| formula | system | method | remark | q_Bader of the reacting Pt atom at the transition state [e] | q_Bader of the reacting Hf atom at the transition state [e] | q_Bader of the reacting Cl atom at the transition state [e] |
|---|---|---|---|---|---|---|
| bare (111) face of platinum | reaction HfCl4 → HfCl3* + Cl* at a full inhibitor layer of butanethiol (bound by BuSH → C4H9S* + ½ H2; 5.4 per nm²), less one molecule per cell,, surface cell area 1.67 nm² | r2SCAN+rVV10 | the inhibitors move aside, over an unknown barrier | 0.16 | 2.31 | -0.47 |